{"formula": "monoclinic B₄NiPd₇", "sg": "Cm", "case": "uniaxial [001] strain of -0.8%", "xc": "DFT-PBEsol", "DOS near EF (about ±0.4 eV) [states/eV per atom]": 0.285, "E(ε) − E(0) [meV atom⁻¹]": 0.531, "axial stress under uniaxial loading (tensile positive) [GPa]": -1.708}
{"formula": "ζ-FeZn₁₃", "xc": "HSEsol", "DOS near EF (about ±0.4 eV) [states/eV per atom]": 0.202}
{"formula": "orthorhombic MoNbTaW", "sg": "Imm2", "xc": "DFT-PBEsol", "DOS near EF (about ±0.4 eV) [states/eV per atom]": 0.714, "configurational energy (P4mm ordering taken as zero) [meV atom⁻¹]": 1.027}
{"formula": "trigonal S₅Se₂Sn₄Te", "sg": "P3m1", "case": "uniaxial [11-20] strain of -2.25%", "xc": "r2SCAN+D3(BJ)", "DOS near EF (about ±0.4 eV) [states/eV per atom]": 0.139, "E(ε) − E(0) [meV atom⁻¹]": 4.158, "axial stress under uniaxial loading (tensile positive) [GPa]": -2.317}